DFT results

DFT (PBEsol) run on Ba5RaAs3I3 in Cm, no. 8 finished: volume = 41 Å³ per atom
r2SCAN meta-GGA run on ZnGePAs in R3m, no. 160, at 4 GPa finished: calculated band gap = 0.0 eV
DFT-LDA run on Ti3S2Se4 in P-3m1, no. 164 finished: energy of formation = -1.3 eV per atom
BLYP run on PtAg2Cu3 in P2/m, no. 10, lattice parameters set to NiAg2Cu3 values finished: density of states within about 0.2 eV of the Fermi level = 0.318 states/eV per atom